Relaxed structures from a DFT study of interstitial Ca at the Frank partial of interstitial type in Si (Fd-3m)

They can include metastable forms and reference structures, such as a clean host or a free molecule. Learned potentials proposed many of the starting structures, and made any amorphous part.

The defect in the dipole's cell (CaSi624, charge +2), relaxed in r2SCAN:
625
Lattice="20.0514 -20.3168 -0.0005 20.2121 20.3168 -0.0013 0 0 15.3992" pbc="T T T"
Si 25.359 -12.414 0.025
Si 18.642 -9.775 0.018
Si 20.888 -9.043 0.043
Si 14.149 -6.734 0.036
Si 30.048 4.558 0.019
Si 23.354 5.918 0.048
Si 18.807 9.013 0.033
Si 21.053 9.768 0.001
Si 14.34 12.385 0.033
Si 25.372 -10.074 0.068
Si 27.659 -9.555 0.116
Si 27.651 -7.178 0.141
Si 20.896 -6.701 0.087
Si 23.17 -6.042 0.114
Si 16.381 -5.887 0.067
Si 16.384 -3.512 0.121
Si 11.802 -2.798 0.117
Si 18.659 -2.745 0.138
Si 21.057 2.739 0.143
Si 23.351 3.514 0.141
Si 16.464 3.598 0.144
Si 16.509 5.972 0.1
Si 9.784 6.546 0.138
Si 18.788 6.662 0.071
Si 12.05 7.125 0.126
Si 12.046 9.505 0.115
Si 14.329 10.041 0.064
Si 29.918 -6.609 0.16
Si 29.934 -4.219 0.236
Si 23.181 -3.685 0.16
Si 25.461 -3.048 0.198
Si 18.703 -0.373 0.2
Si 20.975 0.362 0.212
Si 14.175 2.889 0.172
Si 9.761 4.153 0.18
Si 14.178 0.471 0.284
Si 25.365 -0.683 0.35
Si 11.915 -0.291 0.426
Si 27.631 4.238 0.473
Si 27.53 0.045 0.846
Si 8.293 -1.328 1.466
Si 31.323 1.358 1.494
Si 6.005 -1.132 1.59
Si 5.944 1.128 1.65
Si 33.625 1.151 1.621
Si 35.827 -1.949 1.749
Si 33.713 -1.114 1.69
Si 3.832 1.952 1.737
Si 37.799 1.975 1.748
Si 26.881 6.243 1.654
Si 22.078 18.35 1.728
Si 19.734 -19.152 1.757
Si 17.557 -16 1.846
Si 6.38 -4.747 1.831
Si 8.501 -3.621 1.834
Si 26.966 2.384 1.782
Si 31.186 3.687 1.848
Si 33.316 4.803 1.85
Si 28.942 7.403 1.839
Si 22.123 16.01 1.826
Si 19.929 19.154 1.752
Si 24.115 -16.069 1.872
Si 19.753 -15.213 1.859
Si 13.096 -13.183 1.864
Si 19.752 -12.884 1.9
Si 15.279 -12.224 1.889
Si 21.987 -12.164 1.923
Si 15.276 -9.867 1.923
Si 10.853 -9.495 1.877
Si 17.502 -9.03 1.949
Si 10.871 -7.135 1.877
Si 33.327 -4.754 1.925
Si 35.616 -4.252 1.878
Si 6.361 4.728 1.901
Si 22.206 9.029 1.927
Si 28.929 9.738 1.866
Si 24.421 9.918 1.898
Si 17.708 12.147 1.919
Si 24.429 12.272 1.874
Si 19.94 12.878 1.888
Si 26.612 13.248 1.851
Si 19.931 15.21 1.851
Si 26.444 -13.266 1.95
Si 28.744 -10.466 2.045
Si 22.003 -9.833 1.967
Si 24.28 -9.22 1.997
Si 24.292 -6.864 2.039
Si 17.506 -6.672 1.992
Si 12.993 -6.001 1.967
Si 19.764 -5.919 2.017
Si 12.971 -3.574 2.035
Si 24.523 2.511 1.988
Si 19.935 5.883 1.997
Si 22.198 6.662 1.964
Si 15.399 6.816 2.023
Si 8.699 7.475 2.049
Si 15.418 9.179 1.99
Si 17.692 9.81 1.956
Si 10.961 10.413 2.047
Si 13.253 13.236 1.961
Si 31.006 -7.529 2.071
Si 26.576 -6.269 2.076
Si 26.599 -3.876 2.125
Si 19.777 -3.564 2.063
Si 22.055 -2.869 2.091
Si 15.232 -2.731 2.054
Si 17.571 0.416 2.135
Si 17.608 2.791 2.073
Si 10.798 3.15 2.139
Si 19.9 3.519 2.054
Si 13.079 3.791 2.088
Si 13.119 6.196 2.054
Si 28.895 -3.301 2.224
Si 22.024 -0.508 2.16
Si 15.305 -0.34 2.183
Si 24.269 0.166 2.233
Si 10.877 0.717 2.427
Si 28.806 -0.936 2.623
Si 8.82 -0.063 3.331
Si 30.83 0.061 3.364
Si 5.025 -1.918 3.537
Si 32.513 -1.6 3.605
Si 2.869 -1.157 3.643
Si 7.145 1.597 3.57
Si 34.616 1.94 3.567
Si 20.745 -18.349 3.685
Si 5.174 -4.205 3.747
Si 36.827 -1.147 3.673
Si 2.833 1.154 3.662
Si 36.776 1.166 3.654
Si 25.664 6.677 3.729
Si 18.915 18.35 3.679
Si 20.825 -16.009 3.78
Si 23.044 -15.275 3.801
Si 16.462 -15.229 3.774
Si 23.077 -12.964 3.846
Si 16.435 -12.907 3.81
Si 18.647 -12.108 3.829
Si 11.962 -10.212 3.805
Si 7.569 -7.673 3.783
Si 9.709 -6.517 3.794
Si 9.724 -4.131 3.783
Si 32.238 -3.894 3.845
Si 7.447 3.876 3.823
Si 29.927 4.15 3.774
Si 34.504 4.234 3.768
Si 23.402 5.846 3.837
Si 29.985 6.57 3.759
Si 32.124 7.737 3.781
Si 25.629 9.123 3.762
Si 21.056 9.763 3.849
Si 27.748 10.281 3.795
Si 21.053 12.106 3.814
Si 16.614 12.95 3.842
Si 23.259 12.932 3.791
Si 16.637 15.265 3.804
Si 23.219 15.251 3.757
Si 18.851 16.007 3.772
Si 25.358 -12.415 3.877
Si 25.372 -10.076 3.92
Si 18.647 -9.77 3.871
Si 14.123 -9.156 3.85
Si 20.896 -9.032 3.896
Si 14.133 -6.764 3.89
Si 20.911 -6.685 3.939
Si 16.367 -5.904 3.921
Si 23.408 3.451 3.913
Si 16.51 5.971 3.949
Si 18.791 6.66 3.918
Si 18.809 9.012 3.881
Si 14.328 10.041 3.915
Si 14.339 12.384 3.885
Si 27.658 -9.558 3.97
Si 27.654 -7.183 3.998
Si 29.925 -6.626 4.027
Si 23.191 -6.013 3.968
Si 23.222 -3.643 4.014
Si 16.374 -3.525 3.975
Si 11.799 -2.802 3.97
Si 18.649 -2.756 3.993
Si 27.962 2.578 3.965
Si 21.085 2.715 3.954
Si 14.175 2.889 4.022
Si 16.464 3.596 3.993
Si 9.761 4.152 4.031
Si 9.784 6.546 3.989
Si 12.05 7.125 3.977
Si 12.046 9.503 3.968
Si 29.943 -4.249 4.109
Si 25.513 -2.96 4.057
Si 18.687 -0.383 4.061
Si 20.956 0.346 4.072
Si 14.176 0.47 4.135
Si 25.499 -0.552 4.18
Si 11.914 -0.293 4.278
Si 27.794 0.133 4.443
Si 8.292 -1.331 5.316
Si 6.004 -1.13 5.439
Si 31.35 1.342 5.355
Si 33.723 -1.122 5.527
Si 5.944 1.129 5.5
Si 33.643 1.141 5.472
Si 19.725 -19.151 5.602
Si 35.832 -1.954 5.599
Si 3.831 1.952 5.588
Si 37.788 1.976 5.588
Si 22.072 18.355 5.575
Si 19.922 19.157 5.601
Si 24.115 -16.068 5.723
Si 17.551 -16 5.694
Si 19.748 -15.212 5.709
Si 13.079 -13.198 5.704
Si 15.264 -12.228 5.733
Si 10.813 -9.56 5.726
Si 10.856 -7.181 5.726
Si 6.378 -4.752 5.68
Si 35.618 -4.256 5.729
Si 8.498 -3.623 5.683
Si 31.164 3.65 5.684
Si 33.286 4.79 5.691
Si 26.759 5.988 5.722
Si 28.85 7.213 5.701
Si 28.894 9.6 5.71
Si 24.456 9.847 5.699
Si 24.444 12.223 5.692
Si 19.937 12.878 5.734
Si 26.609 13.24 5.698
Si 19.928 15.211 5.699
Si 22.117 16.017 5.67
Si 26.446 -13.266 5.801
Si 19.754 -12.882 5.75
Si 21.989 -12.161 5.774
Si 15.275 -9.871 5.771
Si 22.009 -9.828 5.818
Si 24.285 -9.211 5.847
Si 17.504 -9.024 5.798
Si 17.516 -6.664 5.842
Si 12.978 -6.024 5.817
Si 33.326 -4.747 5.77
Si 26.74 3.53 5.825
Si 6.362 4.729 5.752
Si 19.954 5.874 5.828
Si 22.233 6.629 5.775
Si 22.224 9 5.755
Si 15.418 9.179 5.84
Si 17.691 9.81 5.803
Si 17.706 12.146 5.768
Si 13.253 13.242 5.811
Si 28.746 -10.467 5.897
Si 31.009 -7.535 5.933
Si 24.303 -6.851 5.89
Si 26.585 -6.247 5.924
Si 19.778 -5.899 5.866
Si 12.964 -3.59 5.885
Si 19.803 -3.537 5.912
Si 22.091 -2.817 5.938
Si 15.224 -2.739 5.906
Si 24.483 2.697 5.895
Si 17.62 2.787 5.912
Si 19.922 3.51 5.879
Si 13.079 3.791 5.938
Si 13.119 6.195 5.904
Si 15.399 6.816 5.871
Si 8.7 7.475 5.901
Si 10.963 10.41 5.904
Si 26.615 -3.846 5.974
Si 22.113 -0.442 5.997
Si 15.298 -0.345 6.036
Si 17.562 0.413 5.989
Si 10.799 3.149 5.989
Si 28.896 -3.229 6.062
Si 24.381 0.306 6.06
Si 10.878 0.716 6.277
Si 28.822 -0.817 6.414
Si 8.82 -0.062 7.178
Si 30.86 0.064 7.229
Si 5.021 -1.915 7.384
Si 7.145 1.597 7.418
Si 34.629 1.938 7.414
Si 20.737 -18.348 7.532
Si 32.533 -1.599 7.453
Si 2.865 -1.154 7.49
Si 36.827 -1.148 7.523
Si 2.826 1.156 7.511
Si 36.786 1.166 7.505
Si 18.914 18.349 7.531
Si 20.823 -16.008 7.629
Si 16.451 -15.229 7.62
Si 9.706 -6.527 7.638
Si 5.169 -4.202 7.59
Si 9.723 -4.138 7.629
Si 29.955 4.172 7.64
Si 34.49 4.231 7.608
Si 29.995 6.567 7.625
Si 25.581 6.766 7.642
Si 32.126 7.733 7.63
Si 25.595 9.17 7.645
Si 27.745 10.26 7.632
Si 27.785 12.627 7.621
Si 23.263 12.918 7.608
Si 23.219 15.242 7.587
Si 18.85 16.006 7.621
Si 23.043 -15.274 7.651
Si 23.081 -12.962 7.694
Si 16.43 -12.907 7.653
Si 25.361 -12.411 7.726
Si 18.644 -12.106 7.676
Si 11.959 -10.219 7.652
Si 18.65 -9.766 7.718
Si 14.12 -9.158 7.696
Si 20.899 -9.024 7.744
Si 14.135 -6.767 7.737
Si 32.241 -3.887 7.695
Si 7.448 3.877 7.673
Si 23.349 5.894 7.73
Si 18.813 9.007 7.722
Si 21.063 9.751 7.679
Si 21.056 12.097 7.652
Si 14.339 12.388 7.734
Si 16.615 12.948 7.693
Si 16.637 15.263 7.655
Si 25.376 -10.07 7.769
Si 27.662 -9.548 7.818
Si 27.657 -7.168 7.845
Si 20.92 -6.674 7.787
Si 23.2 -5.994 7.815
Si 16.369 -5.902 7.768
Si 16.38 -3.523 7.822
Si 11.797 -2.806 7.818
Si 18.657 -2.749 7.838
Si 21.049 2.733 7.825
Si 27.905 2.803 7.823
Si 23.327 3.513 7.803
Si 16.473 3.595 7.836
Si 16.515 5.969 7.792
Si 9.786 6.545 7.839
Si 18.799 6.655 7.753
Si 12.052 7.124 7.829
Si 12.048 9.502 7.822
Si 14.329 10.043 7.765
Si 29.922 -6.594 7.873
Si 29.938 -4.202 7.946
Si 23.237 -3.619 7.86
Si 25.523 -2.917 7.898
Si 18.707 -0.377 7.903
Si 20.983 0.362 7.908
Si 14.18 2.888 7.869
Si 9.763 4.152 7.88
Si 25.515 -0.496 8.018
Si 14.175 0.469 7.987
Si 11.913 -0.295 8.128
Si 27.769 0.28 8.209
Si 8.291 -1.328 9.162
Si 31.374 1.353 9.208
Si 6.003 -1.13 9.286
Si 5.941 1.129 9.347
Si 33.661 1.146 9.324
Si 33.728 -1.117 9.38
Si 3.828 1.951 9.436
Si 37.789 1.976 9.442
Si 22.074 18.349 9.421
Si 19.925 19.155 9.45
Si 19.726 -19.151 9.455
Si 17.546 -15.999 9.54
Si 6.377 -4.747 9.52
Si 8.497 -3.62 9.527
Si 35.836 -1.954 9.452
Si 31.18 3.655 9.544
Si 33.296 4.795 9.547
Si 24.414 9.922 9.546
Si 24.424 12.273 9.538
Si 26.607 13.248 9.532
Si 19.932 15.205 9.544
Si 22.121 16.008 9.509
Si 24.116 -16.069 9.571
Si 19.745 -15.21 9.557
Si 26.447 -13.266 9.649
Si 13.086 -13.194 9.551
Si 19.758 -12.88 9.594
Si 15.271 -12.225 9.581
Si 21.993 -12.157 9.62
Si 15.278 -9.868 9.617
Si 10.815 -9.552 9.573
Si 17.507 -9.02 9.644
Si 10.857 -7.175 9.572
Si 33.323 -4.742 9.62
Si 35.618 -4.255 9.58
Si 6.362 4.729 9.601
Si 26.726 6.081 9.598
Si 22.186 6.664 9.648
Si 28.849 7.24 9.552
Si 22.201 9.029 9.615
Si 28.893 9.62 9.56
Si 17.697 9.806 9.649
Si 17.71 12.143 9.615
Si 19.942 12.872 9.578
Si 28.747 -10.465 9.743
Si 22.013 -9.822 9.665
Si 24.289 -9.202 9.694
Si 24.307 -6.839 9.736
Si 17.519 -6.66 9.689
Si 12.98 -6.021 9.663
Si 19.782 -5.892 9.714
Si 12.967 -3.587 9.732
Si 19.899 3.521 9.746
Si 26.703 3.641 9.726
Si 19.927 5.885 9.689
Si 15.405 6.814 9.718
Si 8.701 7.476 9.749
Si 15.422 9.177 9.686
Si 13.252 13.246 9.662
Si 31.005 -7.517 9.777
Si 26.588 -6.227 9.769
Si 26.616 -3.818 9.814
Si 19.809 -3.529 9.759
Si 22.096 -2.804 9.784
Si 15.228 -2.737 9.752
Si 22.119 -0.427 9.845
Si 17.575 0.415 9.834
Si 24.466 2.735 9.752
Si 17.609 2.791 9.77
Si 10.801 3.15 9.838
Si 13.084 3.79 9.786
Si 13.124 6.193 9.752
Si 10.962 10.42 9.752
Si 28.887 -3.163 9.897
Si 15.306 -0.343 9.883
Si 24.384 0.337 9.903
Si 10.876 0.717 10.126
Si 28.799 -0.709 10.231
Si 8.818 -0.062 11.026
Si 30.857 0.087 11.078
Si 5.025 -1.916 11.233
Si 32.525 -1.59 11.302
Si 2.866 -1.161 11.339
Si 7.142 1.597 11.267
Si 34.63 1.944 11.271
Si 20.742 -18.348 11.383
Si 5.173 -4.203 11.437
Si 36.833 -1.147 11.373
Si 2.829 1.15 11.36
Si 36.787 1.167 11.362
Si 23.215 15.259 11.441
Si 18.92 18.347 11.382
Si 20.825 -16.008 11.475
Si 23.044 -15.273 11.498
Si 16.46 -15.226 11.474
Si 23.079 -12.962 11.543
Si 16.446 -12.903 11.495
Si 18.657 -12.103 11.521
Si 11.967 -10.198 11.499
Si 14.129 -9.148 11.543
Si 7.569 -7.654 11.464
Si 9.708 -6.508 11.482
Si 9.723 -4.125 11.475
Si 32.236 -3.88 11.548
Si 7.448 3.876 11.521
Si 29.97 4.226 11.494
Si 34.497 4.237 11.463
Si 30.004 6.619 11.478
Si 25.523 6.901 11.451
Si 32.144 7.756 11.475
Si 25.564 9.271 11.477
Si 21.052 9.766 11.543
Si 27.737 10.308 11.468
Si 21.051 12.109 11.509
Si 16.619 12.947 11.542
Si 23.252 12.943 11.464
Si 16.641 15.263 11.503
Si 18.856 16.003 11.469
Si 25.36 -12.411 11.574
Si 25.375 -10.07 11.615
Si 18.654 -9.763 11.565
Si 20.902 -9.022 11.591
Si 14.138 -6.758 11.585
Si 20.92 -6.672 11.635
Si 16.373 -5.896 11.616
Si 23.333 5.925 11.583
Si 16.509 5.972 11.648
Si 18.788 6.661 11.617
Si 18.806 9.013 11.579
Si 14.331 10.04 11.612
Si 14.342 12.384 11.58
Si 27.663 -9.549 11.663
Si 27.655 -7.17 11.685
Si 29.915 -6.577 11.718
Si 23.199 -5.993 11.662
Si 23.231 -3.617 11.708
Si 16.382 -3.518 11.67
Si 25.517 -2.918 11.745
Si 11.799 -2.8 11.664
Si 18.66 -2.744 11.686
Si 21.05 2.744 11.683
Si 14.177 2.889 11.722
Si 27.858 2.954 11.732
Si 23.328 3.536 11.665
Si 16.466 3.597 11.693
Si 9.763 4.152 11.729
Si 9.786 6.546 11.687
Si 12.053 7.124 11.675
Si 12.049 9.503 11.666
Si 29.924 -4.168 11.78
Si 18.713 -0.372 11.753
Si 20.99 0.37 11.761
Si 14.177 0.47 11.833
Si 25.481 -0.492 11.875
Si 11.915 -0.292 11.975
Si 27.718 0.29 12.082
Si 8.292 -1.325 13.012
Si 6.003 -1.131 13.137
Si 31.396 1.364 13.066
Si 33.725 -1.114 13.226
Si 5.943 1.129 13.198
Si 33.682 1.155 13.196
Si 19.731 -19.153 13.305
Si 35.836 -1.951 13.299
Si 3.83 1.95 13.286
Si 37.795 1.976 13.294
Si 22.077 18.349 13.277
Si 19.929 19.154 13.302
Si 24.114 -16.069 13.42
Si 17.556 -15.999 13.39
Si 19.753 -15.212 13.406
Si 13.122 -13.163 13.387
Si 19.754 -12.882 13.446
Si 15.302 -12.213 13.422
Si 10.828 -9.517 13.417
Si 10.86 -7.149 13.418
Si 6.379 -4.739 13.373
Si 35.62 -4.254 13.427
Si 8.5 -3.616 13.378
Si 31.191 3.738 13.413
Si 6.361 4.729 13.449
Si 33.332 4.824 13.416
Si 26.669 6.301 13.381
Si 28.858 7.333 13.385
Si 28.893 9.692 13.396
Si 24.401 9.96 13.403
Si 24.417 12.302 13.394
Si 19.941 12.878 13.435
Si 26.609 13.258 13.386
Si 19.932 15.21 13.399
Si 22.123 16.008 13.372
Si 26.445 -13.266 13.498
Si 21.989 -12.162 13.47
Si 15.288 -9.856 13.464
Si 22.006 -9.83 13.514
Si 24.284 -9.214 13.542
Si 17.515 -9.016 13.492
Si 17.521 -6.655 13.537
Si 12.986 -6.008 13.511
Si 33.328 -4.752 13.462
Si 19.93 5.887 13.547
Si 22.192 6.668 13.516
Si 22.2 9.037 13.474
Si 15.419 9.179 13.539
Si 17.693 9.81 13.505
Si 17.709 12.146 13.469
Si 13.254 13.238 13.507
Si 28.746 -10.464 13.592
Si 31.005 -7.522 13.614
Si 24.295 -6.856 13.583
Si 26.581 -6.259 13.613
Si 19.783 -5.892 13.562
Si 12.968 -3.578 13.58
Si 19.807 -3.527 13.608
Si 22.095 -2.806 13.636
Si 15.23 -2.733 13.601
Si 17.611 2.793 13.623
Si 24.478 2.77 13.619
Si 19.904 3.523 13.606
Si 13.08 3.791 13.637
Si 26.623 3.935 13.627
Si 13.12 6.195 13.603
Si 15.4 6.816 13.572
Si 8.7 7.476 13.598
Si 10.961 10.417 13.594
Si 26.585 -3.861 13.658
Si 22.124 -0.42 13.702
Si 15.304 -0.34 13.73
Si 17.57 0.417 13.681
Si 10.798 3.15 13.688
Si 28.854 -3.216 13.773
Si 24.398 0.337 13.784
Si 10.877 0.717 13.975
Si 28.694 -0.769 14.205
Ca 28.863 2.071 14.457
Si 8.82 -0.062 14.878
Si 30.867 0.008 14.922
Si 5.027 -1.918 15.086
Si 7.144 1.596 15.118
Si 34.644 1.947 15.14
Si 20.744 -18.349 15.233
Si 32.551 -1.633 15.151
Si 2.869 -1.159 15.192
Si 36.831 -1.149 15.224
Si 2.832 1.152 15.212
Si 36.797 1.164 15.214
Si 18.919 18.348 15.232
Si 20.825 -16.009 15.327
Si 23.044 -15.275 15.349
Si 16.475 -15.226 15.323
Si 12.002 -10.124 15.346
Si 7.572 -7.644 15.321
Si 9.713 -6.503 15.337
Si 5.176 -4.206 15.294
Si 9.725 -4.121 15.328
Si 34.519 4.239 15.325
Si 30.112 6.862 15.297
Si 25.513 6.976 15.307
Si 32.247 7.86 15.317
Si 25.554 9.324 15.336
Si 27.748 10.321 15.332
Si 23.261 12.931 15.338
Si 23.22 15.251 15.305
Si 18.854 16.005 15.322
Si 23.077 -12.964 15.393
Si 16.435 -12.906 15.356
Si 18.646 -12.111 15.376
Si 14.158 -9.113 15.393
Si 32.241 -3.916 15.393
Si 7.447 3.877 15.371
Si 21.054 12.11 15.364
Si 16.616 12.95 15.393
Si 16.639 15.266 15.354
